DFT results

r2SCAN meta-GGA run on tetragonal CoZnZr₂ in No. 123 finished: N_4d(E_F) of Zr in states/(eV·Zr atom) = 0.70, N_3d(E_F) of Co in states/(eV·Co atom) = 0.17, N_3d(E_F) of Zn in states/(eV·Zn atom) = 0.010
r²SCAN+rVV10 run on rhombohedral Bi₃SbTe₄Y₈ in No. 166 finished: occupied Te 5p band center relative to the Fermi level = -4.53 eV
r2SCAN meta-GGA run on tetragonal As₂Pd₇Sb₂Sn in No. 139 finished: calculated E_g (with SOC) = 0.00 eV
r2SCAN meta-GGA run on rhombohedral NbV₂W₂ in No. 166 finished: abs(C_Q) for V = 1.04 MHz, highest pure quadrupole resonance frequency of vanadium = 0.222 MHz, principal EFG component V_zz at the W site = -7.21 ×10²¹ V/m², η of the EFG at W = 0.00
r²SCAN+rVV10 run on monoclinic AuBaBi₂Pd in No. 11 finished: product of resistivity and electron mean free path along the least favourable axis = 41.3 ×10⁻¹⁶ Ω m²
r²SCAN+rVV10 shifted to the HSE06 gap run on triclinic C₁₅H₁₆O₂S₂ in No. 2 finished: direct-transition absorption onset at α = 1 × 10⁴ cm⁻¹ = 4.19 eV, calculated absorption threshold measured from the band-gap energy = 0.06 eV, direct-transition absorption onset at α = 10 × 10⁴ cm⁻¹ = 4.24 eV, α at 589 nm (direct transitions only) = 0.00 per μm, ideal solar cell efficiency η (thickness L = 0.5 μm, direct absorption) = 0.0 %
r2SCAN meta-GGA run on cubic HfO₆Rb₂Te in No. 225 finished: number of electrons in occupied 4p states per Rb atom = 5.9, occupied Rb 4p band center relative to the valence band maximum = -8.07 eV, number of electrons in occupied 5d states per Hf atom = 1.8, occupied Hf 5d band center relative to the valence band maximum = -3.26 eV, number of electrons in occupied 5s states per Te atom = 0.7, occupied Te 5s band center relative to the valence band maximum = -9.58 eV
r²SCAN+rVV10 run on NaLiPr2Te4 in P2/m finished: m_e* (DOS) = 0.88 mₑ, effective density of states for electrons at T = 300 K = 2.1e+19 cm^-3, energy offset of the second conduction band from the first = 0.01 eV, effective mass of a hole (m*_h) = 0.64 mₑ, density of states effective mass of holes = 1.3 mₑ, effective density of states in the valence band at 300 K = 3.9e+19 cm^-3
r2SCAN meta-GGA run on cubic Co₆SiY₁₂ in No. 204 finished: G = 33.8 GPa, Young modulus = 84.7 GPa, Poisson's coefficient ν = 0.25, ρ_calc = 5.36 g/cm³, incompressibility K = 56.8 GPa, universal elastic anisotropy index = 0.00
r2SCAN meta-GGA run on tetragonal AgGe₂Pd₇ in No. 139 finished: CIE L* = 79, CIELAB red-green coordinate a* = 2, b* (CIELAB color) = 5, chroma in the CIE L*a*b* colour space = 5
r²SCAN+rVV10 shifted to the HSE06 gap run on Tl2LaP2S7 in C2/m finished: direct-transition absorption onset at α = 1 × 10⁴ cm⁻¹ = 3.53 eV, calculated absorption threshold measured from the band-gap energy = 0.47 eV, direct-transition absorption onset at α = 10 × 10⁴ cm⁻¹ = 4.03 eV, α at 589 nm (direct transitions only) = 0.00 per μm, ideal solar cell efficiency η (thickness L = 0.5 μm, direct absorption) = 1.5 %
r2SCAN meta-GGA run on tetragonal GaIn₃Pd₄ in No. 123 finished: mean Bader basin volume V_Bader of Pd = 18.1 Å³, mean Bader basin volume V_Bader of In = 16.3 Å³, mean Bader basin volume V_Bader of Ga = 12.5 Å³